At the SG4 level, AlCuBaSi2 [I-4m2, tetragonal] shows a stiffness matrix element C33 of 132.8 GPa, a stiffness matrix element C44 of 47.28 GPa, a VRH Poisson's ratio of 0.259, a longitudinal sound velocity vl (polycrystalline) of 5.370 km/s, a speed of sound (shear waves, polycrystal) of 3.061 km/s and a Debye temperature from elastic constants of 378.9 K. At the PBEsol level, InNi2CuSb [P3m1, trigonal] shows a stiffness matrix element C33 of 214.6 GPa, a stiffness matrix element C44 of 51.20 GPa, a free-carrier plasma energy averaged over all directions of 5.011 eV, an ωp (basal plane) of 5.626 eV, a c-axis Drude plasma frequency of 3.469 eV and an orientation-averaged ρλ product of 13.14 10⁻¹⁶ Ω m². At the PBEsol level, Ni5Re [P-62m, hexagonal] shows a stiffness matrix element C33 of 457.8 GPa, a stiffness matrix element C44 of 64.42 GPa, a VRH Poisson's ratio of 0.342, a longitudinal sound velocity vl (polycrystalline) of 5.719 km/s, a speed of sound (shear waves, polycrystal) of 2.804 km/s and a Debye temperature from elastic constants of 421.7 K. At the PBEsol level, Ni2YSiP [I4mm, tetragonal] shows a stiffness matrix element C33 of 269.4 GPa, a stiffness matrix element C44 of 107.3 GPa, a VRH Poisson's ratio of 0.261, a longitudinal sound velocity vl (polycrystalline) of 6.660 km/s, a speed of sound (shear waves, polycrystal) of 3.785 km/s and a Debye temperature from elastic constants of 519.4 K.